First-principles data

| crystal | space group | system | method | remark | substitution energy E_sub [eV] |
|---|---|---|---|---|---|
| Ni12Zr2Si7 | P-3, No. 147 | Sb(Si) defect (6-fold site), 1 in 14 | DFT (PBEsol) | - | 1.17 |
| In2Zr9Mg | P4/mmm, No. 123 | Al(Mg) defect, 1 in 4 | DFT (PBEsol) | - | -1.44 |
| 4Hb-TaS2 | P63/mmc | Pd substituting for Ta (site 1 of 2), 1 in 12 | SevenNet-0 (machine-learned potential) | doubtful: it includes the strain energy of another functional's geometry | 2.20 |
| Pt4La3 | R-3, No. 148 | Co(Pt) defect (site 2 of 3), 1 in 16 | DFT (r2SCAN) | - | 2.83 |